Computed values

Calculations on a (100) slab of Ru$_2$TaGe (roughly 8 angstroms thick, using the ordered phase's crystallographic axes, outermost ruthenium atoms replaced by iron) with HSE yield a magnetic moment of 0.5 μ_B/atom.

With HSE, we obtain for hexagonal Nb$_3$S$_4$ (P6$_3$/m) a density of states N(E) averaged over approximately E$_F$ ± 0.4 eV of 0.318 states/eV per atom.

Calculations on a neutral O interstitial defect in rhombohedral Sn$_4$AgPt$_2$ (R$\bar{3}$m) (supercell size: 28 atoms) with HSE yield a density of states N(E) averaged over approximately E$_F$ ± 0.4 eV of 0.263 states/eV per atom.

With r²SCAN+D3(BJ), we obtain for Pt3TeS2Se3 (Cm) a lattice parameter a of 12.37 Å, a length of lattice vector b of 3.720 Å and a c of 8.308 Å.

Calculations on a substitutional Nb impurity at the Ti site in hexagonal TiB$_2$ (Nb doping level: 4.17%) with HSE yield a density of states N(E) averaged over approximately E$_F$ ± 0.4 eV of 0.131 states/eV per atom.

With GGA-PBEsol, we obtain for a neutral O vacancy (next to 1 Bi and 2 In) in orthorhombic BiIn$_2$IrO$_8$ (Cmmm) (supercell size: 24 atoms) (remark: not the ground state; doubtful: the moment doesn't fit the electron count, so bands are partly filled on this k-mesh) a density of states N(E) averaged over approximately E$_F$ ± 0.4 eV of 0.364 states/eV per atom, a spin polarisation near the Fermi level of -2.63 %, a total spin magnetic moment of the cell of 2.484 μ_B and a maximum site-projected spin moment of 0.544 μ_B.

With r²SCAN, we obtain for Cr_Ni in barium nickelate (#186) (substituted fraction x = 1/6) a calculated maximum bandgap in the neighbourhood of the Fermi energy of 0.682 eV and a calculated ε(lowest unoccupied) − ε(highest occupied) of 0.657 eV.

Calculations on a neutral Ni vacancy (next to 4 Al, 5 Co and 3 Ni) in monoclinic Al$_2$Ni$_3$Co$_2$ (C2/m) (supercell size: 28 atoms) with HSE yield a density of states N(E) averaged over approximately E$_F$ ± 0.4 eV of 0.304 states/eV per atom, a spin polarisation near the Fermi level of -17.61 %, a total spin magnetic moment of the cell of 18.7 μ_B and a maximum site-projected spin moment of 2.061 μ_B.